Calculated properties

Cu3Al (Pmmn), one excess Al atom, on the Cu sublattice, displacing the host Cu, axes chosen with a < b by RPBE + dilute-defect thermodynamics (remark: not checked against measurements; a host atom left its site as it relaxed; may not be converged with the cell's size; may depend on the cell's size) => effective E_f of the defect in stoichiometric material at low T 3.19 eV
gaseous CrO, name: chromium monoxide by G0W0@ωB97X-D3(BJ)//ωB97X-D3(BJ) (remark: not checked against measurements) => binding energy of occupied level 1, counted from the highest, with levels of like energy grouped 8.1 eV, binding energy of occupied level 2, counted from the highest, with levels of like energy grouped 8.2 eV, binding energy of occupied level 3, counted from the highest, with levels of like energy grouped 10.2 eV, binding energy of occupied level 4, counted from the highest, with levels of like energy grouped 11.0 eV, binding energy of occupied level 5, counted from the highest, with levels of like energy grouped 11.4 eV, binding energy of occupied level 6, counted from the highest, with levels of like energy grouped 11.7 eV
polar o-ZrO2 with 3.12% of the cations replaced by Be and 1.56% of the O sites left vacant as compensation, film orientation (111), biaxial strain +2%, one Zr31BeO63 SQS, switching path: uniform, via tetragonal by r2SCAN (remark: not checked against measurements) => polarisation switching barrier 30.5 meV per formula unit, end-point energy difference of the switching path (final minus initial) at fixed dopant arrangement 15.5 meV per formula unit, Ps along c (ΔP/2) 39.2 μC/cm2
amorphous phase of In-Ga-Zn-O with 1:1:2 cation stoichiometry, O atom (neighbours Ga at 1.80 Å (which has 4 O), Ga at 1.87 Å (4 O), In at 2.13 Å (6 O); 2.96 Å from the defect) at an O vacancy holding one H (charge +1; as H on metal; the missing O was bonded to 1 Ga and 3 Zn; nearest metals Zn at 1.8 Å, Zn at 1.8 Å, Zn at 2.2 Å, Ga at 2.7 Å and Zn at 3.3 Å) by r2SCAN ΔSCF (remark: not checked against measurements; a learned potential made the glass; without the cell's charged background, about 0.2 eV higher per unit of positive charge) => O 1s XPS binding energy shift vs. the mean over O atoms in the defect-free film 0.88 eV
Cl-terminated Si(100)-(2×1) (one Cl per dimer atom), etch step (*O)2(*SiCl)SiCl → the surface without it + SiCl2(g) (SiCl2 leaving, with its neighbour's Cl; O inserted in two of its back bonds), in-plane cell area of 1.18 nm² by r2SCAN+rVV10 (remark: its electronic state is in doubt; other bonds change too; the saddle covers only part of the step) => zero-point contribution to the activation barrier -0.06 eV
gaseous MgCp(vinyl), name: (cyclopentadienyl)(vinyl)magnesium by ωB97X-D3(BJ) => ZPE correction 3.423 eV
unsupported (112) nanosheet comprising 8 cationic layers of t-Hf0.5Zr0.5O2 (P42/nmc), 3.6 x 3.6 x 5.2 Å reference cell for hkl, interleaved Hf and Zr planes, top and bottom surfaces each with 2 H2O adsorbed per 37 Å² cell by r2SCAN+rVV10 (remark: not checked against measurements; it may have no barrier to the lower form; sensitive to the arrangement of H; only metastable) => mean bond distance from O to its 3 nearest-neighbor cations at the surface where the vacuum level is higher 2.09 Å, mean Bader charge on O atoms coordinated to 3 cations on the higher-vacuum-level face -1.31 e, mean d(cation–OH) for OH bonded to 1 cation on the face with higher E_vac 1.99 Å, average Bader charge of OH bonded to 1 cation on the surface with the higher vacuum level -0.67 e, average bond length of OH bonded to 2 cations on the surface with the higher vacuum level 2.26 Å, average partial charge (Bader) on OH attached to 2 cations on the face where the vacuum level is higher -0.70 e
amorphous In-Zn oxide (In:Zn = 2:1), O atom (bonded to 4 In and 1 Zn; 2.26 Å from the defect) at an O vacancy (charge +2; the missing O was bonded to 3 In; nearest metals In at 1.9 Å, In at 2.2 Å, In at 2.5 Å, In at 3.0 Å and In at 3.2 Å) by r2SCAN (remark: not checked against measurements; a learned potential made the glass; without the cell's charged background, about 0.2 eV higher per unit of positive charge; with the core hole its sign may differ) => initial-state contribution to the O 1s binding energy shift from the average over O atoms in the defect-free film 0.40 eV, initial-state ΔBE(O 1s) vs. the same atom without the defect 0.33 eV
4H-SiC (P63mc), O on C's site next to interstitial H, on the quasi-cubic site of C, net spin 1 μB at charge 0 and 0 μB at charge -1, in a metastable form at charge 0 by r2SCAN (remark: one charge would lose its carrier to a band) => offset ΔQ of the potential energy curve minima for charge states 0 and -1 5.32 amu^½ Å, largest atomic displacement between the 0 and -1 charge states 0.91 Å
SiO2/4H-SiC structure with polar interfaces, C atom (bonded to 1 N at 1.57 Å and 3 Si at 1.90 to 1.94 Å; bonded to the added N; 1.4 Å into the 4H-SiC from the interface at the Si face (0001) of 4H-SiC) at a Si dangling bond (backed by three C) with N in place of the Si (charge 0; 1.1 Å into the 4H-SiC from the interface at the Si face (0001) of 4H-SiC) in a stack by PBEsol ΔSCF on HSE06 geometries (remark: atoms' shifts narrowly missed their lab check; one small model of the interface) => shift in the carbon 1s core-electron binding energy from its mean inside the pristine 4H-SiC 1.23 eV, initial-state term of the C 1s XPS chemical shift, measured from the mean peak position within the 4H-SiC of the defect-free model 1.19 eV, final-state contribution to the C 1s core-level shift relative to the mean line inside defect-free 4H-SiC 0.04 eV
Al(CH3CH(CH2)CH3)2(iPr-amd) adsorbed on Al/Cu-terminated η2-CuAl(001) (axes b < c < a), iPr-amd: N,N'-diisopropylacetamidinate by optB88-vdW//rev-vdW-DF2 (remark: the same calculation in rev-vdW-DF2 missed its lab check on binding energies; some starts fell apart, so it may be short-lived) => Gibbs free energy change on adsorption (harmonic) at 200 °C and 10 Pa 0.08 eV, Gibbs free energy change on adsorption (harmonic) at 300 °C and 10 Pa 0.45 eV, Gibbs free energy change on adsorption (harmonic) at 400 °C and 10 Pa 0.81 eV
alpha-Al2O3 (R-3c), Co on Al's site, charge -2, spin 1, about C3 symmetry by r2SCAN on HSE06 geometries => net spin magnetization summed over all Al sites 0.00 electrons, net spin magnetization summed over all Co sites 1.86 electrons, net spin magnetization summed over all O sites 0.14 electrons
free-standing (001) slab of antipolar orthorhombic (Pbca) ZrO2 with 6 cation layers, Miller indices referred to a 10.1 × 5.3 × 5.1 Å cell, under -3% biaxial strain, clean surfaces by PBEsol on r2SCAN+rVV10 geometries (remark: not checked against measurements; it may have no barrier to the lower form; only metastable) => surface formation energy (mean of both faces, relative to the equally strained crystal) 1.68 J m-2, total energy referenced to the zero-strain bulk monoclinic phase (space group P21/c) 551.4 meV per cation, absolute vacuum-level difference between the two surfaces 0.00 eV
fluorinated wurtzite ZnO(10-10) with 11.9 F/nm², ligand transfer F* + B(NMe2)3 → NMe2* + BF(NMe2)2, which hands NMe2 to a top Zn atom (originally bonded to 4 F and 1 O), cell area 1.34 nm² by rev-vdW-DF2//r2SCAN+rVV10 (remark: not checked against measurements; the surface is metastable, as it has a lower form) => energy of reaction from isolated reactants to desorbed products, with the surface in its most stable structure found -0.63 eV
Si52N56H16 supercell representing Si-rich amorphous SiN:H with 13 at% H, reaction Si-H + H2 → Si-H + H2 of one molecule with one Si-H bond, at one 1.46 Å bond picked as typical, with the attacked Si bonded to 1 H, 2 N and 1 Si, and the leaving H to 1 Si, at the transition state by r2SCAN+rVV10 (remark: the glass is a bond-switching model; other bonds change too) => magnitude of the imaginary frequency with all other glass atoms fixed 790 cm⁻¹, d(Si–H) between the attacked and leaving atoms 1.68 Å, r(Si_attacked–H_mol) for the molecule's attacking atom 1.70 Å, r(attacking H···transferred H) 1.32 Å, r(H···H) between the transferring and leaving atoms 0.90 Å
Al3Ir (P6_3/mmc), isolated [0001] wire in vacuum, 0.45 nm in diameter,, 8-atom Al6Ir2 repeat unit by r2SCAN (remark: partly reconstructed from the ideal cut; magnetic here, unlike the bulk, perhaps spuriously) => average bond length change upon relaxation from the ideal cut -0.6 %, maximum internuclear distance across the wire 2.9 Å